Calculated properties

Cl2MgO8 (space group P2_1/c) was studied in r2SCAN+rVV10, where its total magnetic moment per atom equals 0.00 μ_B/atom.
BiO3Y (space group R3c) was studied in r2SCAN+rVV10, where its shear modulus G equals 22 GPa and its Young's modulus equals 59 GPa.
Ga2MnTi (space group P4/mmm) was studied in DFT (r2SCAN), where its volume per atom equals 14.9 Å3/atom.
an In5IrNa(101) slab (space group P4/mmm) was studied in DFT (r2SCAN), where its γ_surf equals 0.61 J/m^2.
an Ag6Cl12Mn(2-1-13) slab (space group R-3) was studied in r2SCAN+rVV10, where its γ_surf equals 0.33 J/m^2.
Within r2SCAN+U with independent particles and r2SCAN+U's gap, where absorption reaches 1 per μm, Li4Mo3O8 (space group C2) (remark: by direct transitions alone, 0.50 eV above the indirect gap) is found to have a photon energy at α = 1 × 10⁴ cm⁻¹ of 1.91 eV.
As measured, GaInO4Zn (R-3m) has a density of 6.1 g/cm³ (single crystal, epitaxial film, X-ray reflectivity). GaInO4Zn (space group R3m) was studied in DFT (r2SCAN), where its mass density equals 6.37 g/cm3, its formation energy with respect to competing phases equals 23 meV per atom and its energy of cohesion equals 4.43 eV/atom.
full-Heusler AlCo2Mn was studied in r2SCAN, for the best-conducting or the mean polarisation (remark: above a zero of ε1 at 0.84 eV that is too damped to count), where its lowest plasmon energy for the most conductive or the average polarisation equals 16.97 eV.
Within DFT (r2SCAN), a Ni2Si2U(103) slab (space group I4/mmm) is found to have a γ_surf of 1.65 J/m^2.
In2Mg5Sr (space group Immm) was studied in DFT (r2SCAN), where its CIELAB a* − b* equals 1.4.
olivine-type GeLiO4Sc was studied in hybrid DFT (HSE06), where its calculated bandgap equals 5.96 eV.
Within r2SCAN+rVV10, CoLa6Tc (space group P2_1/m) is found to have a calculated bandgap of 0.00 eV.
Within HSE06+D3, AlS (space group P6_3/mmc) is found to have a calculated smallest direct band-gap energy Eg,dir of 3.11 eV, a mass density of 2.35 g/cm3 and a formation energy with respect to competing phases of 77 meV per atom.
Within DFT (r2SCAN), CuK2NbSe4 (space group Fddd) is found to have a formation energy from the elements of -1.11 eV/atom.
Within strained cells' levels (r2SCAN, without spin-orbit coupling), CdMg2Te3 (space group Cc) is found to have a conduction-band deformation potential of 4.0 eV.
Within r2SCAN+rVV10, Br6CuErLi2 (space group C2) (remark: without LO-TO splitting) is found to have an ω_max(Γ) of 274 cm-1.